Calculated properties

process e⁻ + B(GeH3)Cl2 → BCl2 + GeH3⁻ (dissociative attachment, gas phase) by ωB97M-V//ωB97X-D3(BJ) (remark: not checked against measurements) → reaction threshold energy from thermochemistry at 0 K 1.86 eV